Compound & Space group & System & Functional & Strain normal to the (0001) plane [%] \\
\hline
TaW$_{3}$S$_{4}$Se$_{4}$ & P3m1 & -0.8% biaxial strain in the (0001) plane & PBE+D3(BJ) & 0.248 \\
W2SSeTe2 & P3m1, no. 156 & +1.5% biaxial strain in the (0001) plane & r2SCAN+D3(BJ) & -0.644 \\